1. regular-density glassy SiO2 (structure created by bond switching), reaction Si-O + HCl → Si-Cl + H-O of one molecule with one Si-O bond, attack on Si bonded to 4 O, cleaving one typical 1.62 Å bond to O that bridges 2 Si at 127°: transition-state theory on r²SCAN+rVV10 (remark: not checked against measurements; the glass is a bond-switching model; the highest of 2 saddles; rough, as the saddle's unstable mode wasn't resolved; no tunnelling or back reaction) log10 of the pre-exponential factor in s⁻¹ at 25 °C, including the zero-point contribution 10.6, intrinsic rate constant at 400 °C with the molecule in place at the bond (log10 of the value in s⁻¹) -5.6, log₁₀ k_eff (effective rate per bond in s⁻¹, equilibrium with 1 bar gas, 400 °C) -10.2, log10 of the pre-exponential factor in s⁻¹ at 400 °C, including the zero-point contribution 11.2, intrinsic rate constant at 900 °C with the molecule in place at the bond (log10 of the value in s⁻¹) 1.8, log₁₀ k_eff (effective rate per bond in s⁻¹, equilibrium with 1 bar gas, 900 °C) -3.6
2. amorphous Si2N2O, reaction Si-N + H2S → Si-SH + H-N of one molecule with one Si-N bond, at one 1.73 Å bond picked as typical, with the attacked Si bonded to 1 O and 3 N, and the leaving N to 3 Si at angles of 108° and 111° to the bond: transition-state theory on r²SCAN+rVV10 (remark: not checked against measurements; a learned potential made the glass; the attacked bond doesn't fully break; no tunnelling or back reaction) log10 of the pre-exponential factor in s⁻¹ at 900 °C, including the zero-point contribution 12.4
3. non-crystalline GeSe2, reaction Se-Se + CH3OH → Se-OCH3 + H-Se of one molecule with one Se-Se bond, chosen typical bond 2.35 Å, attacked Se 1×Se + 1×Ge, leaving Se 1×Se + 1×Ge at 100° to the bond: transition-state theory on r²SCAN+rVV10 (remark: not checked against measurements; a learned potential made the glass; the highest of 2 saddles; no tunnelling or back reaction) log10 of the pre-exponential factor in s⁻¹ at 900 °C, including the zero-point contribution 13.0
4. non-crystalline InGaZnO4, reaction Ga-O + NH3 → Ga-NH2 + H-O of one molecule with one Ga-O bond, at one 1.91 Å bond of the attacked GaO5 unit, selected for low transition-state energy, the leaving O bound to 2 Ga and 1 In at 104° and 105° from the bond: transition-state theory on r²SCAN+rVV10 (remark: not checked against measurements; a learned potential made the glass; other bonds change too; includes the molecule's move from another atom, where it may react more easily; rough, as the saddle's unstable mode wasn't resolved; no tunnelling or back reaction) log10 of the pre-exponential factor in s⁻¹ at 25 °C, including the zero-point contribution 13.4, log10 of the pre-exponential factor in s⁻¹ at 400 °C, including the zero-point contribution 13.1, log10 of the pre-exponential factor in s⁻¹ at 900 °C, including the zero-point contribution 13.1
5. amorphous Si42C10O64 cell representing H-free SiOC with 9 at.% C, reaction Si-O + HBr → Si-Br + H-O of one molecule with one Si-O bond, one bond chosen for product stability, 1.67 Å long, coordination 4 O at the attacked Si and 2 Si at the leaving O, angle at that O 133°: transition-state theory on r²SCAN+rVV10 (remark: not checked against measurements; the glass is a bond-switching model; no tunnelling or back reaction) log10 of the pre-exponential factor in s⁻¹ at 25 °C, including the zero-point contribution 12.6, intrinsic rate constant at 400 °C with the molecule in place at the bond (log10 of the value in s⁻¹) 6.4, log₁₀ k_eff (effective rate per bond in s⁻¹, equilibrium with 1 bar gas, 400 °C) 2.9, log10 of the pre-exponential factor in s⁻¹ at 400 °C, including the zero-point contribution 12.4, intrinsic rate constant at 900 °C with the molecule in place at the bond (log10 of the value in s⁻¹) 8.9, log₁₀ k_eff (effective rate per bond in s⁻¹, equilibrium with 1 bar gas, 900 °C) 4.0
6. silicon (amorphous, hydrogenated, 10 at.% H, cell formula H12Si108), reaction Si-H + HBr → Si-Br + H2 of one molecule with one Si-H bond, one bond, 1.49 Å, low-TS site, attacked Si: H 1.49 Å, Si 2.32 Å, Si 2.32 Å, Si 2.35 Å, leaving H: 1 Si: transition-state theory on r²SCAN+rVV10 (remark: not checked against measurements; a learned potential made the glass; other bonds change too; the highest of 3 saddles; a higher saddle may lie on the way; no tunnelling or back reaction) log10 of the pre-exponential factor in s⁻¹ at 25 °C, including the zero-point contribution 13.2, intrinsic rate constant at 400 °C with the molecule in place at the bond (log10 of the value in s⁻¹) 11.5, log10 of the pre-exponential factor in s⁻¹ at 400 °C, including the zero-point contribution 12.8, intrinsic rate constant at 900 °C with the molecule in place at the bond (log10 of the value in s⁻¹) 12.0, log10 of the pre-exponential factor in s⁻¹ at 900 °C, including the zero-point contribution 12.7
7. amorphous Zr2Al2O7, reaction Zr-O + H2 → Zr-H + H-O of one molecule with one Zr-O bond, at one 2.16 Å bond picked as typical, with the attacked Zr bonded to 6 O, and the leaving O to 1 Al and 2 Zr at angles of 117° and 125° to the bond: transition-state theory on r²SCAN+rVV10 (remark: not checked against measurements; a learned potential made the glass; other bonds change too; the attacked bond doesn't fully break; no tunnelling or back reaction) log10 of the pre-exponential factor in s⁻¹ at 25 °C, including the zero-point contribution 12.8, log10 of the pre-exponential factor in s⁻¹ at 400 °C, including the zero-point contribution 12.6, log10 of the pre-exponential factor in s⁻¹ at 900 °C, including the zero-point contribution 12.4
8. hydrogenated amorphous carbon (a-C:H) with 36% H (modelled as C96H54), reaction C=C + NH3 → C(NH2)-CH of one molecule with one C=C bond, at one 1.32 Å bond picked as typical, with the attacked C bonded to 3 C, and the double bond's other C to 3 C at angles of 116° and 126° to the bond: transition-state theory on r²SCAN+rVV10 (remark: not checked against measurements; the glass is a bond-switching model; no tunnelling or back reaction) log10 of the pre-exponential factor in s⁻¹ at 900 °C, including the zero-point contribution 11.4
9. non-crystalline GeSe, reaction Ge-Ge + HCl → Ge-Cl + H-Ge of one molecule with one Ge-Ge bond, one 2.5 Å bond taken as representative, with the attacked Ge bonded to 3 Se and 1 Ge and the leaving Ge bonded to 4 Ge at angles of 82°, 107° and 112° to the bond: transition-state theory on r²SCAN+rVV10 (remark: not checked against measurements; a learned potential made the glass; other bonds change too; no tunnelling or back reaction) log10 of the pre-exponential factor in s⁻¹ at 25 °C, including the zero-point contribution 14.5, intrinsic rate constant at 400 °C with the molecule in place at the bond (log10 of the value in s⁻¹) 5.8, log₁₀ k_eff (effective rate per bond in s⁻¹, equilibrium with 1 bar gas, 400 °C) -6.1, log10 of the pre-exponential factor in s⁻¹ at 400 °C, including the zero-point contribution 13.9, intrinsic rate constant at 900 °C with the molecule in place at the bond (log10 of the value in s⁻¹) 9.1, log₁₀ k_eff (effective rate per bond in s⁻¹, equilibrium with 1 bar gas, 900 °C) -0.8
10. borophosphosilicate glass (BPSG) with 3 B and 2 P atoms per 14 Si atoms (Si28B6P4O75 cell), reaction Si-O + CH3OH → Si-OCH3 + H-O of one molecule with one Si-O bond, at one 1.63 Å bond selected for a low transition-state energy, attacked Si coordinated by 4 O, leaving O by 1 P and 1 Si, Si–O–P angle 151°: transition-state theory on r²SCAN+rVV10 (remark: not checked against measurements; the glass is a bond-switching model; rough, as the saddle's unstable mode wasn't resolved; no tunnelling or back reaction) log10 of the pre-exponential factor in s⁻¹ at 25 °C, including the zero-point contribution 12.6, intrinsic rate constant at 400 °C with the molecule in place at the bond (log10 of the value in s⁻¹) 6.0, log₁₀ k_eff (effective rate per bond in s⁻¹, equilibrium with 1 bar gas, 400 °C) 1.7, log10 of the pre-exponential factor in s⁻¹ at 400 °C, including the zero-point contribution 12.3, intrinsic rate constant at 900 °C with the molecule in place at the bond (log10 of the value in s⁻¹) 8.6, log₁₀ k_eff (effective rate per bond in s⁻¹, equilibrium with 1 bar gas, 900 °C) 2.7
11. PSG with a 1:8 P:Si atomic ratio (modeled as Si32P4O74), reaction P=O + H2 → P(H)-OH of one molecule with one P=O bond, one typical site, bond length 1.45 Å, first shell of attacked P: O at 1.45, 1.57, 1.58, 1.58 Å, first shell of double-bonded O: 1 P: transition-state theory on r²SCAN+rVV10 (remark: not checked against measurements; the glass is a bond-switching model; no tunnelling or back reaction) log10 of the pre-exponential factor in s⁻¹ at 900 °C, including the zero-point contribution 11.0
12. a-SiOCN containing 11 at.% H (Si40O40N18C10H14 cell), reaction Si-C + HBr → Si-Br + H-C of one molecule with one Si-C bond, at one Si–C bond, 2.03 Å long, picked to give a low transition state, the attacked Si bound to 1 O, 1 N and 2 C and the leaving C bound to 4 Si at 99°, 115° and 116° to the bond: transition-state theory on r²SCAN+rVV10 (remark: not checked against measurements; the glass is a bond-switching model; the highest of 2 saddles; no tunnelling or back reaction) log10 of the pre-exponential factor in s⁻¹ at 900 °C, including the zero-point contribution 12.6
13. amorphous SnO2, reaction Sn-O + H2O → Sn-OH + H-O of one molecule with one Sn-O bond, at one 2.05 Å bond picked as typical, with the attacked Sn bonded to 6 O, and the leaving O to 3 Sn at angles of 102° and 130° to the bond: transition-state theory on r²SCAN+rVV10 (remark: not checked against measurements; a learned potential made the glass; other bonds change too; includes the molecule's move from another atom, where it may react more easily; the attacked bond doesn't fully break; no tunnelling or back reaction) log10 of the pre-exponential factor in s⁻¹ at 25 °C, including the zero-point contribution 13.0, log10 of the pre-exponential factor in s⁻¹ at 400 °C, including the zero-point contribution 13.1, log10 of the pre-exponential factor in s⁻¹ at 900 °C, including the zero-point contribution 13.2
14. amorphous SiO2 with one OH group per six Si atoms (Si36O75H6 model), reaction Si-O + CH3OH → Si-OCH3 + H-O of one molecule with one Si-O bond, for one 1.63 Å Si–O bond chosen for its low-energy transition state, attacked Si coordinated by 4 O, leaving O by 2 Si, Si–O–Si angle 136°: transition-state theory on r²SCAN+rVV10 (remark: not checked against measurements; the glass is a bond-switching model; other bonds change too; no tunnelling or back reaction) log10 of the pre-exponential factor in s⁻¹ at 25 °C, including the zero-point contribution 14.9, intrinsic rate constant at 400 °C with the molecule in place at the bond (log10 of the value in s⁻¹) 9.0, log₁₀ k_eff (effective rate per bond in s⁻¹, equilibrium with 1 bar gas, 400 °C) 1.4, log10 of the pre-exponential factor in s⁻¹ at 400 °C, including the zero-point contribution 13.9, intrinsic rate constant at 900 °C with the molecule in place at the bond (log10 of the value in s⁻¹) 10.7, log₁₀ k_eff (effective rate per bond in s⁻¹, equilibrium with 1 bar gas, 900 °C) 2.8
15. OSG network (SiCOH) of composition Si22C22O33H66 with as many CH3 groups as silicon atoms, reaction Si-CH3 + HBr → Si-Br + CH4 of one molecule with one Si-CH3 bond, 1.85 Å bond selected for a low-energy activated complex, first shell of 2 O and 2 C for the attacked Si, 3 H and 1 Si for the leaving C, Si–C–neighbor angles 111°, 111°, 113°: transition-state theory on r²SCAN+rVV10 (remark: not checked against measurements; the glass is a bond-switching model; no tunnelling or back reaction) log10 of the pre-exponential factor in s⁻¹ at 25 °C, including the zero-point contribution 11.5, intrinsic rate constant at 400 °C with the molecule in place at the bond (log10 of the value in s⁻¹) 2.1, log₁₀ k_eff (effective rate per bond in s⁻¹, equilibrium with 1 bar gas, 400 °C) -2.6, log10 of the pre-exponential factor in s⁻¹ at 400 °C, including the zero-point contribution 11.9, intrinsic rate constant at 900 °C with the molecule in place at the bond (log10 of the value in s⁻¹) 6.3, log₁₀ k_eff (effective rate per bond in s⁻¹, equilibrium with 1 bar gas, 900 °C) 0.9
16. non-crystalline Al2SiO5, reaction Al-O + H2 → Al-H + H-O of one molecule with one Al-O bond, attack on the Al of one AlO4 unit, at a 1.7 Å bond selected for a low-lying TS and product, leaving O shared by 2 Al at an angle of 126°: transition-state theory on r²SCAN+rVV10 (remark: not checked against measurements; a learned potential made the glass; other bonds change too; the attacked bond doesn't fully break; no tunnelling or back reaction) log10 of the pre-exponential factor in s⁻¹ at 25 °C, including the zero-point contribution 13.6, log10 of the pre-exponential factor in s⁻¹ at 400 °C, including the zero-point contribution 12.9, log10 of the pre-exponential factor in s⁻¹ at 900 °C, including the zero-point contribution 12.5
17. methyl-terminated OSG (SiCOH) with Me/Si ≈ 0.33 (Si30C10O55H30 cell), reaction Si-O + HBr → Si-Br + H-O of one molecule with one Si-O bond, attack at the Si of one SiO3C1 unit, 1.63 Å bond taken as typical, leaving O shared by 2 Si with a bridging angle of 144°: transition-state theory on r²SCAN+rVV10 (remark: not checked against measurements; the glass is a bond-switching model; the attacked bond doesn't fully break; a higher saddle may lie on the way; no tunnelling or back reaction) log10 of the pre-exponential factor in s⁻¹ at 25 °C, including the zero-point contribution 11.1, intrinsic rate constant at 400 °C with the molecule in place at the bond (log10 of the value in s⁻¹) 0.5, log₁₀ k_eff (effective rate per bond in s⁻¹, equilibrium with 1 bar gas, 400 °C) -7.0, log10 of the pre-exponential factor in s⁻¹ at 400 °C, including the zero-point contribution 11.8, intrinsic rate constant at 900 °C with the molecule in place at the bond (log10 of the value in s⁻¹) 5.5, log₁₀ k_eff (effective rate per bond in s⁻¹, equilibrium with 1 bar gas, 900 °C) -1.6
18. non-crystalline As2Se3, reaction As-As + H2 → As-H + H-As of one molecule with one As-As bond, at one 2.54 Å bond picked for a low product, with the attacked As bonded to 2 Se and 1 As, and the leaving As to 2 Se and 1 As at angles of 84° and 114° to the bond: transition-state theory on r²SCAN+rVV10 (remark: not checked against measurements; a learned potential made the glass; rough, as the saddle's unstable mode wasn't resolved; a higher saddle may lie on the way; no tunnelling or back reaction) log10 of the pre-exponential factor in s⁻¹ at 900 °C, including the zero-point contribution 11.4
19. amorphous HfSiO4, reaction Hf-O + CH3OH → Hf-OCH3 + H-O of one molecule with one Hf-O bond, at one 2.11 Å bond picked as typical, with the attacked Hf bonded to 6 O, and the leaving O to 1 Si and 2 Hf at angles of 92° and 135° to the bond: transition-state theory on r²SCAN+rVV10 (remark: not checked against measurements; a learned potential made the glass; other bonds change too; the attacked bond doesn't fully break; no tunnelling or back reaction) log10 of the pre-exponential factor in s⁻¹ at 25 °C, including the zero-point contribution 14.1, log10 of the pre-exponential factor in s⁻¹ at 400 °C, including the zero-point contribution 13.7, log10 of the pre-exponential factor in s⁻¹ at 900 °C, including the zero-point contribution 13.6